At the rVV10 level, BiSbSTe2 [Cm] (-2% [010] uniaxial strain) shows a lowest optical phonon at the zone centre (negative if imaginary) of 32.23 cm⁻¹.
At the LDA level, CdPbAs2 [P-4m2] shows a lowest optical phonon at the zone centre (negative if imaginary) of 35.45 cm⁻¹.
According to PET-OMat-S (machine-learned potential), NbWSiP [Imm2] has a lowest optical phonon at the zone centre (negative if imaginary) of 158.1 cm⁻¹.
According to r²SCAN, chalcopyrite CuGaSe2 (under biaxial strain of +0.5% in the (100) plane) has a lowest optical phonon at the zone centre (negative if imaginary) of 65.79 cm⁻¹.